Calculated properties

## hcp Ho (space group P63/mmc)
r2SCAN+D3 results
remark: 4f moments left out
μ$_{spin}$(Ho): 0.34 μB
observed: ordered moment = 9.7 μB (for Ho, neutron diffraction)